Calculated properties

Crystal & Symmetry & Case & Functional & Remark & Result \\
\hline
α-Al$_{2}$O$_{3}$ & - & complex formed by carbon incorporated on the aluminum sublattice and the aluminum vacancy, charge 0, spin 1, about C1 symmetry, nucleus: O with 3 Al at 1.87 to 1.94 Å, 9.36 Å from the atom with the most spin & DFT-HSE06 & the ground state is unsure & isotropic hyperfine parameter a for ¹⁷O -25.6 MHz; anisotropic part b of the ¹⁷O hyperfine interaction (A∥ = a$_{iso}$ + 2b) -60.9 MHz; nuclear quadrupole coupling constant of ¹⁷O -13.1 MHz; electric field gradient asymmetry parameter 0.19; Voronoi spin population of the atom 0.784 electrons; s-orbital spin population in the atom's PAW sphere 0.012 electrons \\
monoclinic HfO2 & P21/c & Ba on Hf's site next to a vacancy of O, charge -1, spin 1/2, on the O site with 3 Hf at a mean 2.08 Å, about C1 symmetry, nucleus: O with 3 Hf at 2.06 to 2.17 Å, 3.71 Å from the atom with the most spin & DFT-HSE06 & - & isotropic hyperfine parameter a for ¹⁷O -7.61 MHz; anisotropic part b of the ¹⁷O hyperfine interaction (A∥ = a$_{iso}$ + 2b) -1.28 MHz; nuclear quadrupole coupling constant of ¹⁷O 1.79 MHz; electric field gradient asymmetry parameter 0.47; Voronoi spin population of the atom 0.035 electrons; s-orbital spin population in the atom's PAW sphere 0.001 electrons \\
baddeleyite (ZrO$_{2}$) & - & ruthenium incorporated on the zirconium sublattice, charge -3, spin 1/2, about C1 symmetry, nucleus: O with 3 Zr at 2.07 to 2.16 Å, 2.99 Å from the atom with the most spin & r2SCAN on HSE06 geometries & this charge is never the stable one; in a test radical the isotropic part was over 25% off the all-electron value & isotropic hyperfine parameter a for ¹⁷O -20.5 MHz; anisotropic part b of the ¹⁷O hyperfine interaction (A∥ = a$_{iso}$ + 2b) -3.71 MHz \\
zircon-type HfSiO$_{4}$ & - & manganese incorporated on the hafnium sublattice, charge +1, spin 2, about Cs symmetry, nucleus: O with 1 Si at 1.66 Å and 1 Hf at 2.16 Å, 2.92 Å from the atom with the most spin & PBEsol on HSE06 geometries & the ground state is unsure & isotropic hyperfine parameter a for ¹⁷O -5.88 MHz; anisotropic part b of the ¹⁷O hyperfine interaction (A∥ = a$_{iso}$ + 2b) -19.3 MHz; nuclear quadrupole coupling constant of ¹⁷O -7.35 MHz; Voronoi spin population of the atom 0.497 electrons \\
β-Ga$_{2}$O$_{3}$ & - & complex formed by iron incorporated on the gallium sublattice and the hydrogen interstitial, charge 0, spin 2, on the Ga site with 6 O at a mean 2.00 Å, about C1 symmetry, nucleus: O with 3 Ga at 1.85 to 2.08 Å and 1 Fe at 2.07 Å, 2.07 Å from the atom with the most spin & DFT-HSE06 & - & isotropic hyperfine parameter a for ¹⁷O -9.43 MHz; anisotropic part b of the ¹⁷O hyperfine interaction (A∥ = a$_{iso}$ + 2b) -1.76 MHz; nuclear quadrupole coupling constant of ¹⁷O -3.18 MHz; electric field gradient asymmetry parameter 0.84; Voronoi spin population of the atom 0.052 electrons; s-orbital spin population in the atom's PAW sphere 0.004 electrons \\
quartz (SiO$_{2}$) & P3$_{2}$21, #154 & complex formed by sulfur incorporated on the oxygen sublattice and zirconium incorporated on the silicon sublattice, charge +3, spin 1/2, about C1 symmetry, nucleus: O with 2 Si at 1.59 to 1.64 Å, 3.01 Å from the atom with the most spin & r2SCAN on HSE06 geometries & in a test radical the isotropic part was over 25% off the all-electron value & isotropic hyperfine parameter a for ¹⁷O -6.67 MHz; anisotropic part b of the ¹⁷O hyperfine interaction (A∥ = a$_{iso}$ + 2b) -2.22 MHz \\
cubic Y$_{2}$O$_{3}$ & Ia$\bar{3}$, #206 & zinc incorporated on the yttrium sublattice, charge 0, spin 1/2, on the Y site with 6 O at a mean 2.28 Å, about C1 symmetry, nucleus: O with 3 Y at 2.26 to 2.37 Å, with the most spin & DD-PBE0 on HSE06 geometries & a lower, rearranged state exists & isotropic hyperfine parameter a for ¹⁷O -43.0 MHz; anisotropic part b of the ¹⁷O hyperfine interaction (A∥ = a$_{iso}$ + 2b) -124 MHz; nuclear quadrupole coupling constant of ¹⁷O -15.2 MHz; Voronoi spin population of the atom 0.848 electrons \\
tetragonal SrTiO$_{3}$ & - & rhodium incorporated on the titanium sublattice, charge +1, spin 1, about C1 symmetry, nucleus: O with 1 Rh at 1.86 Å, 1 Ti at 2.14 Å and 2 Sr at 2.68 to 2.75 Å, 1.86 Å from the atom with the most spin & r2SCAN on HSE06 geometries & some of the distortion may be the host's own; in a test radical the isotropic part was over 25% off the all-electron value & isotropic hyperfine parameter a for ¹⁷O -17.2 MHz; anisotropic part b of the ¹⁷O hyperfine interaction (A∥ = a$_{iso}$ + 2b) 12.1 MHz \\
rutile GeO$_{2}$ & P4$_{2}$/mnm, #136 & ruthenium incorporated on the germanium sublattice, charge 0, spin 1, about D2h symmetry, nucleus: O with 3 Ge at 1.88 to 1.91 Å, 3.93 Å from the atom with the most spin, mean of 8 alike & DD-PBE0 on HSE06 geometries & - & isotropic hyperfine parameter a for ¹⁷O -0.89 MHz; anisotropic part b of the ¹⁷O hyperfine interaction (A∥ = a$_{iso}$ + 2b) -0.39 MHz; nuclear quadrupole coupling constant of ¹⁷O 7.99 MHz; Voronoi spin population of the atom 0.003 electrons \\
HfZrO4 & Pc & Ga on Hf's site next to Ta on Hf's site, polar orthorhombic phase, Hf and Zr in alternate (001) planes, charge +1, spin 1/2, about C1 symmetry, nucleus: O with 1 Ga at 2.02 Å, 1 Zr at 2.35 Å and 1 Hf at 2.37 Å, with the most spin & DFT-HSE06 & a lower, rearranged state exists & isotropic hyperfine parameter a for ¹⁷O -49.2 MHz; anisotropic part b of the ¹⁷O hyperfine interaction (A∥ = a$_{iso}$ + 2b) -122 MHz; nuclear quadrupole coupling constant of ¹⁷O -13.0 MHz; electric field gradient asymmetry parameter 0.34; Voronoi spin population of the atom 0.813 electrons; s-orbital spin population in the atom's PAW sphere 0.012 electrons \\